## Ne in Im-3m, +3% biaxial strain in the (001) plane
HSE06+BSE results
lowest direct exciton binding energy: 3.931 eV
energy of the lowest optically active exciton: 10.74 eV
RI at 589 nm (incl. excitons): 1.163
experimental value: unstrained Ne (solid, Fm-3m): exciton binding energy = 4.1 eV (Frenkel exciton, gap minus lowest exciton energy)

## Ti2Zr2C3 in C2/m, +1.5% shear strain between [001] and [010]
r²SCAN results
average nearest-neighbour interatomic distance: 2.174 Å
shortest center-to-vertex distance in the Zr coordination polyhedron: 2.293 Å
distance from zirconium to the furthest atom in its first coordination sphere: 2.396 Å

## Ni2Se3 in R-3
WC results
average DOS within approximately ±0.2 eV of the Fermi level: 0.598 states/eV per atom

## CdAlSbS in R3m
LDA results
remark: doubtful: it includes the strain energy of another functional's geometry
formation enthalpy: -0.45 eV/atom

## PtSnSSe3 in Pm
optB88-vdW results
calculated band-gap energy: 0.47 eV

## alpha-SnO in P4/nmm, +2.4% shear strain between [001] and [110]
HSE06+D3(BJ) results
calculated band-gap energy: 0.33 eV
experimental value: unstrained SnO (P4/nmm): band gap = 0.7 eV (indirect, optical absorption)

## AlGa6N3As4 in Imm2, +3.38% shear strain between [010] and [001]
r²SCAN results
E_strained − E_unstrained: 4.334 meV atom⁻¹
shear stress σs: 2.380 GPa

## ordered W0.25Mo0.75SSe0.5Te0.5 in P3m1
PET-OMat-S (machine-learned potential) results
remark: doubtful: it includes the strain energy of another functional's geometry
formation enthalpy: -0.61 eV/atom